Q: What does GGA-PBEsol give for Ni at the Σ5 (310)[001] symmetric tilt grain boundary in fcc Cu (1.24 solute atoms/nm²) (remark: the same calculation in r2SCAN missed its lab check; the solute's site lies off the boundary plane)?
A: The segregation energy at the most stable site, relative to the most stable site in bulk Cu (negative = bound) is 0.00 eV.